First-principles data

1. FeTl12 (space group Im-3, #204): r2SCAN density of states within about 0.4 eV of the Fermi energy 0.658 states/eV per atom, spin polarization ratio near the Fermi energy -30.39 %, maximum local spin moment 3.282 Bohr magnetons
2. Mn3Se4 (space group Fd-3m, #227), lattice parameters set to Ni3Se4 values: optPBE-vdW density of states within about 0.4 eV of the Fermi energy 0.815 states/eV per atom, spin polarization ratio near the Fermi energy -59.06 %, maximum local spin moment 3.480 Bohr magnetons
3. Rh6SnPb (space group C2/m, #12), Cmmm ordered phase: r2SCAN density of states within about 0.4 eV of the Fermi energy 1.065 states/eV per atom
4. Ag3InSb2 (space group Cmcm, #63): MS-B86bl density of states within about 0.4 eV of the Fermi energy 0.389 states/eV per atom
5. FeAg2 (space group Pnma): PBEsol density of states within about 0.4 eV of the Fermi energy 0.587 states/eV per atom, spin polarization ratio near the Fermi energy -47.49 %, maximum local spin moment 2.659 Bohr magnetons
6. Ni3Sn2Bi (space group Cmcm, #63): SCAN density of states within about 0.4 eV of the Fermi energy 0.485 states/eV per atom
7. Sr4Pd8Bi3Sb (space group Fmm2), +3% biaxial strain in the (010) plane: r2SCAN density of states within about 0.4 eV of the Fermi energy 0.433 states/eV per atom, ΔE vs. the undeformed cell 12.34 meV per atom, average in-plane stress (tensile positive) 2.564 GPa
8. Ca3Hf2Te7 (space group I4/mmm): r2SCAN density of states within about 0.4 eV of the Fermi energy 0.186 states/eV per atom
9. RhCo3Ni2Ga6 (space group I4/mmm): LDA density of states within about 0.4 eV of the Fermi energy 0.623 states/eV per atom, spin polarization ratio near the Fermi energy -0.53 %, maximum local spin moment 0.086 Bohr magnetons
10. Mn2NiAu3 (space group Cmmm): PBEsol density of states within about 0.4 eV of the Fermi energy 0.600 states/eV per atom, maximum local spin moment 3.773 Bohr magnetons
11. MnNi2Bi3S6 (space group C2/m): LDA density of states within about 0.4 eV of the Fermi energy 0.651 states/eV per atom, spin polarization ratio near the Fermi energy -21.29 %, maximum local spin moment 2.562 Bohr magnetons
12. Ba3Cr2O8 (space group R-3m, #166): r2SCAN (remark: doubtful: the cell's symmetry or starting geometry may have kept it from a lower structure) density of states within about 0.4 eV of the Fermi energy 0.398 states/eV per atom, spin polarization ratio near the Fermi energy 100 %, maximum local spin moment 0.786 Bohr magnetons